First-principles data

Q: What does LAK ΔSCF on r²SCAN geometries give for a Ga atom (with a share of the trapped electrons; neighbours O at 1.89, 1.96, 1.97 and 2.17 Å; nearest metal Ga at 2.78 Å; 1.66 Å from the defect) at an O vacancy (charge 0; the missing O was bonded to 3 Ga; nearest metals Ga at 1.4 Å, Ga at 1.7 Å, Ga at 2.5 Å, Ga at 3.3 Å and Ga at 3.4 Å) in Ga2O3 in the amorphous state (remark: not checked against measurements; a learned potential made the glass)?
A: The ΔBE(Ga 2p) relative to the Ga mean in the defect-free film is -0.05 eV.

Q: What does PBE0-D3(BJ)//ωB97X-D3(BJ) give for the gas-phase dissociative ionization e⁻ + MgCpCl → MgCl⁺ + Cp + 2 e⁻ (remark: not checked against measurements)?
A: The thermodynamic threshold (T = 0 K) is 11.29 eV.

Task: estimate the HSE06 result for a nearest-neighbor Ge_Zr–Y_Zr pair in monoclinic ZrO2 (charge 0, spin 1/2, about C1 symmetry, nucleus: O with 3 Zr at 2.06 to 2.15 Å, 2.76 Å from the atom with the most spin) (remark: a lower, rearranged state exists).
Answer: ¹⁷O A-tensor eigenvalue of smallest magnitude -0.25 MHz, intermediate-magnitude principal value of the ¹⁷O hyperfine tensor -0.38 MHz, principal component of A(¹⁷O) with the largest absolute value -9.31 MHz and core contribution to the ¹⁷O Fermi contact term 2.34 MHz

Task: estimate the PBEsol result for the band of the symmetric C-H stretch of CH3 bonded to N (2 modes per cell) at the reacting site after the step SiMe3(NMe2) → SiMe3* + NMe2* on bare copper (111) substrate (A_cell = 0.9 nm²) (remark: not checked against measurements; the product may have lower forms).
Answer: per-cell infrared absorption intensity for light polarized normal to the surface 0.2 km/mol

Q: What does ωB97X-D3(BJ) give for gaseous Mn2(CO)10⁺ (doublet, cation of: dimanganese decacarbonyl)?
A: The Mn–Mn distance is 2.842 Å and the shortest Mn–C distance is 1.856 Å.

Task: estimate the LDA result for an anatase-type TiO2–SnO2 superlattice with (100) stacking (2 and 1 cation planes in turn, stress-free, space group Imma) (remark: not checked against measurements).
Answer: computed band gap E_g 2.54 eV

Task: estimate the HSE06-D3(BJ)//r²SCAN+rVV10 result for the reaction Al(CH3COO)* + 2 F* → Al vacancy + AlF2(CH3COO)(g) at a top Al atom (originally bonded to 5 F) on fivefold-coordinated site on the α-AlF3 (01-12) surface (A = 1.92 nm² per surface cell) (remark: not checked against measurements).
Answer: E_des of the etch product 5.95 eV

Task: estimate the RPBE//rev-vdW-DF2 result for Si2Cl6* → SiCl2SiCl3* + Cl* on Si-terminated Mo3Si(110) with 8.9 Si/nm² preadsorbed (lateral cell area: 1.35 nm²) (remark: the saddle is mainly another motion than the bond's breaking; the reactant is unbound in this method, so this means little).
Answer: transition-state energy relative to the adsorbed reactant 0.81 eV

Task: estimate the r²SCAN+rVV10 result for an adsorbed palladium cluster of 4 atoms on clean TiC(100) (lowest-energy structure found, unreacted with the surface) (remark: this method missed its lab check; this method wrongly makes the bulk metal magnetic).
Answer: formation energy per atom with respect to bulk metal 0.52 eV

Q: What does harmonic transition-state theory on r²SCAN+rVV10//rev-vdW-DF2 give for the decomposition of adsorbed Si3H8 to adsorbed SiH3SiHSiH3 and adsorbed H on silicon-terminated C54 TiSi2(111) with 5.9 preadsorbed iodine atoms per square nanometer (lateral cell area: 1.36 nm²) (remark: the same calculation in rev-vdW-DF2 missed its lab check on clean surfaces' barriers; it may split as it lands; the layer has a lower arrangement that the search missed)?
A: The base-10 logarithm of the forward reaction rate constant in s⁻¹ at 200 °C is -1.4, the base-10 logarithm of the forward reaction rate constant in s⁻¹ at 300 °C is 0.8 and the base-10 logarithm of the forward reaction rate constant in s⁻¹ at 400 °C is 2.4.

Q: What does G0W0@r²SCAN + r²SCAN relaxation energies give for the Pd_Sr defect in cubic SrTiO3 (Pm-3m, #221) (remark: less sure for a partly filled d or f shell; the host's gap is unsure; not converged with the cell's size; not checked against measurements)?
A: The (+2/+1) thermodynamic transition level above the valence band edge is 0.82 eV and the (+1/0) thermodynamic transition level above the valence band edge is 1.09 eV.

Task: estimate the LAK on r²SCAN geometries result for an O atom (bonded to 1 In and 3 Zn; 3.00 Å from the defect) at an O vacancy holding one H (charge -1; as H on metal; the missing O was bonded to 1 In and 3 Zn; nearest metals In at 1.5 Å, Zn at 1.8 Å, Zn at 1.9 Å, Zn at 2.2 Å and In at 3.3 Å) in a-InZnO (In:Zn = 1:3) (remark: such values missed their lab check; a learned potential made the glass; it may ionize in a larger cell; metals trap two of the electrons, and in HSE06 such forms are almost never as stable as charge +1).
Answer: ¹⁷O quadrupole coupling C_Q (eQV_zz/h) -2.48 MHz

Task: estimate the RPBE ΔSCF on r²SCAN+rVV10 geometries result for an N atom (bonded to 2 C and Zr, and to Ta of the surface; N-C 1.47 Å, N-Zr 2.40 Å, N-surface Ta 2.31 Å; one of 2 alike) of intact adsorbed ZrCp(NMe2)3 on clean c-TaN(100) with a distorted structure (adsorbed at a surface density of 0.65 × 10¹⁴ per cm²) (remark: not checked against measurements; the thin slab distorts; the surface is metastable, as it has a lower form; the slab is probably too thin, so it may be 0.4 eV off).
Answer: core-level N 1s binding-energy shift (relative to N bonded to 2 C and Zr in gaseous ZrCp(NMe2)3, a mean over 3 such atoms, after adding the adsorbate-free surface's work function) -0.51 eV

Q: What does harmonic transition-state theory on RPBE//rev-vdW-DF2 give for the reaction Rh(cyclo[C(CHCH3)CHCHCHCH])(cod)* → Rh(cod)* + cyclo[C(CHCH3)CHCHCHCH]* on Rh(211) (cod: 1,5-cyclooctadiene)?
A: The log10 of the site-normalized backward rate constant in s⁻¹ at unit coverages, 300 °C is -0.7.

Q: What does PBEsol (partly with r²SCAN force constants) + T-matrix and Boltzmann transport give for Sn on C's site in 3C-SiC (F-43m) (charge +2, 2 unpaired electrons, no free-carrier scattering, 1e20 defects/cm³) (remark: the same calculation in r2SCAN missed its lab check on dopants that give free carriers; the defect's scattering is probably a little low; leaves out scattering by the defect's spin or reorientation; may not be converged in the phonon mesh; rough, as its electronic state depends on the k-points)?
A: The phonon thermal conductivity at 300 K with mean free paths limited to 20 nm by boundary scattering is 25.7 W/(m K), the phonon thermal conductivity at 300 K with mean free paths limited to 100 nm by boundary scattering is 49.7 W/(m K) and the phonon thermal conductivity at 300 K with mean free paths limited to 1000 nm by boundary scattering is 72.5 W/(m K).

Task: estimate the rev-vdW-DF2 result for Al(CH3)3 on Al3Ta(110) with Al termination and an Ta precoverage of 17.9 per nm² (lateral cell area: 1.4 nm²) (remark: an adsorbed state may be short-lived; it may split as it lands).
Answer: d(Al_ads–Ta_surf), shortest 2.74 Å, d(C_ads–Ta_surf), shortest 2.48 Å, d(H_ads–Ta_surf), shortest 2.14 Å, longest intra-adsorbate Al-C bond length 2.24 Å and C–H bond length in the adsorbate 1.14 Å

Task: estimate the r2SCAN result for an In atom (bonded to 5 O; 3.96 Å from the defect) at an O vacancy holding one H (charge -1; as H on metal; the missing O was bonded to 2 In and 1 Ga; nearest metals Ga at 1.6 Å, In at 2.4 Å, In at 2.5 Å, Ga at 3.2 Å and Ga at 3.4 Å) in a-InGaO (In:Ga = 1:2) (remark: not checked against measurements; a learned potential made the glass; metals trap two of the electrons, and in HSE06 such forms are almost never as stable as charge +1; includes a lasting rearrangement of the glass; without the cell's charged background, about 0.2 eV higher per unit of positive charge; with the core hole its sign may differ).
Answer: initial-state contribution to the In 1s binding energy shift from the average over In atoms in the defect-free film 0.34 eV and initial-state In 1s core-level binding energy shift relative to the same atom in the defect-free structure -0.05 eV

Q: What does PBEsol on rescaled r²SCAN geometries give for cleavage on the (101) plane of TiAl3 intermetallic (I4/mmm, #139) (D0₂₂, cleaved between planes 0.87 Å apart, Al-terminated on both sides) (remark: not checked against measurements; may be of another magnetic state)?
A: The relaxed cleavage energy (sum over both faces, 1×1 cell) is 4.11 J m⁻², the rigid W_sep (both faces together, unrelaxed) is 4.26 J m⁻² and the ideal cleavage strength (rigid separation, estimated at the opening where the r2SCAN stress peaks) is 23.9 GPa.

Q: What does LAK ΔSCF on r²SCAN geometries give for an O atom (of a hydroxyl; neighbours In at 2.17 Å (which has 6 O), In at 2.20 Å (6 O); H at 0.972 Å; 0.97 Å from the defect) at interstitial H (charge -1; as a hydroxyl; nearest metals In at 2.4 Å, In at 2.6 Å, Zn at 2.7 Å, Zn at 2.7 Å and In at 2.8 Å) in a-InZnO (In:Zn = 2:1) (remark: a learned potential made the glass; it may ionize in a larger cell; metals trap two of the electrons, and in HSE06 such forms are almost never as stable as charge +1; without the cell's charged background, about 0.2 eV higher per unit of positive charge)?
A: The ΔBE(O 1s) relative to the O mean in the defect-free film is 1.43 eV.

Task: estimate the HSE06 on r²SCAN geometries result for yttrium-doped InP (F-43m) with a dopant concentration of 6.1×10²⁰ atoms/cm³ (3.12% of the indium replaced) (periodically arranged neutral impurities, cell dimensions from r2SCAN+rVV10 for the undoped crystal, no spin-orbit interaction) (remark: not checked against measurements).
Answer: no. of free carriers per dopant (host conduction or valence band) 0.00, computed host E_g without dopants 1.393 eV and computed doped-supercell band gap (filled to empty bands, sampled k-points) 1.510 eV

Task: estimate the ωB97M-V//ωB97X-D3(BJ) result for the gas-phase adduct of WBr5 with PH3 preceding protonolysis to W(PH2)Br4 and HBr (calculated as a doublet) (remark: not checked against measurements; strong spin-orbit coupling is left out).
Answer: relative enthalpy at 298 K (vs. separated reactants) -73.6 kJ mol⁻¹

Task: estimate the HSE06 result for In and Gd co-doped wurtzite AlN (8.33% and 8.33% of cation sites, respectively) (zero stress, one Al40In4Gd4N48 special quasirandom structure (SQS), single-domain) (remark: the same calculation in r2SCAN+rVV10 missed its lab check).
Answer: piezoelectric modulus d33 6.4 pm/V, piezoelectric modulus d31 -2.8 pm/V, piezoelectric modulus d15 -3.8 pm/V and d33,f of a substrate-clamped film along the c axis 4.55 pm/V

Q: What does harmonic transition-state theory on RPBE//rev-vdW-DF2 give for the reaction of adsorbed cyclo[C(CH3)CCCHCH(O)] with adsorbed O to adsorbed cyclo[C(CH2)CCCHCH(O)] and OH on Ir(100)?
A: The log10(k_f/s⁻¹) at 200 °C, per site at unit coverages is 2.3, the log10(k_f/s⁻¹) at 300 °C, per site at unit coverages is 4.1, the log10(k_f/s⁻¹) at 400 °C, per site at unit coverages is 5.4 and the log10 of the site-normalized backward rate constant in s⁻¹ at unit coverages, 300 °C is 4.1.

Task: estimate the transition-state theory on rev-vdW-DF2//r²SCAN+rVV10 result for the reaction W(CO)6 → W(CO)5* + CO* (dissociative adsorption) on clean (111) surface of Pt (lateral cell area of 1.07 nm²) (remark: r2SCAN+rVV10 missed its lab check on barriers; its electronic state is in doubt).
Answer: log10 k_ads→TS (k in s⁻¹) at 100 °C 11.3, log10 k_ads→TS (k in s⁻¹) at 200 °C 11.6, log10 k_ads→TS (k in s⁻¹) at 300 °C 11.8 and log10 k_ads→TS (k in s⁻¹) at 400 °C 12.0

Task: estimate the r²SCAN with half a core hole result for an O atom (neighbours Zn at 1.96 Å (which has 4 O), Zn at 1.97 Å (4 O), Zn at 2.09 Å (5 O), In at 2.10 Å (5 O)) in a-InZnO (In:Zn = 1:5) (defect-free, melt-quenched sample 4, broadened by 1 eV, energy scale aligned to the experimental peak of ZnO) (remark: not checked against measurements; a learned potential made the glass).
Answer: O K-edge absorption intensity at the top of peak 1 of 4 (as a cross section) 1.11 Mb, cross section at the 2nd of 4 maxima in the O K-edge NEXAFS 0.73 Mb, O K-edge XANES intensity at the top of peak 3 of 4 (as a cross section) 0.86 Mb and absolute height of the 4th of 4 oxygen K-edge XAS peaks 0.52 Mb

Task: estimate the HSE06 result for an interstitial O atom near the interface of a SiO2 layer on Si(110) (1.2 Å from interface 2 into the Si, 2×Si bonds at Q = 0, 2×Si bonds at Q = -2, E_F at Si valence-band top, chemical potential from the isolated O2 molecule) (remark: one site in one model; not checked against measurements).
Answer: E^f (q = 0) -3.55 eV

Q: What does r2SCAN give for tin-doped InSb (F-43m) with a dopant concentration of 4.5×10²⁰ atoms/cm³ (3.12% of the indium replaced) (periodically arranged neutral impurities, cell dimensions from r2SCAN+rVV10 for the undoped crystal, no spin-orbit interaction) (remark: not checked against measurements; the sampled k-points may miss some valleys)?
A: The E_F − E_CBM of the pure host at equal electron concentration with a homogeneous compensating background charge is 0.938 eV.

Q: What does r²SCAN with half a core hole give for an O atom (neighbours Ga at 1.85 Å (which has 4 O), Ga at 1.90 Å (3 O), In at 2.16 Å (5 O); 2.93 Å from the defect) at an O vacancy (charge 0; the missing O was bonded to 1 In, 1 Ga and 1 Zn; nearest metals Ga at 1.6 Å, Zn at 1.6 Å, In at 1.9 Å, Ga at 3.5 Å and Ga at 3.6 Å) in InGaZnO4 (amorphous, quench rate = 3 K/ps) (1 eV broadening, energies calibrated against the measured ZnO peak) (remark: such values missed their lab check; a learned potential made the glass)?
A: The O K-edge absorption threshold (taken at a cross-section of 0.25 Mb) is 531.96 eV, the absorption-weighted mean photon energy ⟨E⟩ at the O K edge from 528 to 548 eV is 539.12 eV, the energy of the 1st of 3 peaks in the oxygen K-edge X-ray absorption spectrum is 534.3 eV, the energy of the 2nd of 3 peaks in the O K-edge XANES is 539.0 eV and the oxygen K-edge NEXAFS peak position (3rd peak out of 3) is 543.2 eV.

Q: What does ωB97M-V/SMD//B3LYP-D4 with no outer waters give for [AsO2(C2O4)]³⁻ dissolved in water (trigonal pyramidal, singlet, ligand bound by 1 carboxyl O; ligand, in any protonation state: oxalate)?
A: The HOMO level is -8.103 eV, the LUMO energy level (E_LUMO, potentially a diffuse state) is 1.256 eV, the implicit-solvent free energy of solvation is -1741.8 kJ mol⁻¹ and the dipole moment about the center of mass is 9.01 D.

Q: What does r²SCAN on r²SCAN+rVV10 geometries give for a surface O atom (bonded to 2 Hf, and to W of the adsorbate; 0.6 Å below the adsorbate-free surface's top heavy atom) beside intact adsorbed WCl6 on hydroxylated monoclinic HfO2 (-111) facet with 2.3 terminal OH and 2.3 μ-OH groups per nm² (adsorbed at a surface density of 0.76 × 10¹⁴ per cm²) (remark: at best metastable, as a reacted form is lower; a bond of the surface opens)?
A: The ground-state Bader charge of O is -1.13 e and the atoms-in-molecules (AIM) charge on O with the core vacancy present and its charge counted is -0.75 e.

Q: What does HSE06 on r²SCAN geometries give for a Zn atom (bonded to 5 O; 2.98 Å from the defect) at interstitial H (charge -1; as H on metal; nearest metals Zn at 1.7 Å, Ga at 1.8 Å, In at 2.6 Å, Ga at 3.0 Å and Zn at 3.0 Å) in amorphous multicomponent oxide with In, Ga and Zn cations in a mole ratio of 2:1:3 (remark: such values missed their lab check; a learned potential made the glass; usually not the lowest form at this charge)?
A: The nuclear quadrupole coupling constant C_Q of ⁶⁷Zn is 12.1 MHz.

Task: estimate the LAK on r²SCAN geometries result for an O atom (bonded to 1 In, 2 Ga and 1 Zn; 3.87 Å from the defect) at an O vacancy with one H 2.4 Å away (charge -1; as H on metal; the missing O was bonded to 3 Ga; the metals nearest to the vacant site are Ga at 1.4 Å, Zn at 2.0 Å, Ga at 2.3 Å, Zn at 3.0 Å and Ga at 3.2 Å) in amorphous multicomponent oxide with In, Ga and Zn cations in a mole ratio of 1:2:1 (remark: such values missed their lab check; a learned potential made the glass; metals trap two of the electrons, and in HSE06 such forms are almost never as stable as charge +1).
Answer: ¹⁷O quadrupole coupling C_Q (eQV_zz/h) 2.53 MHz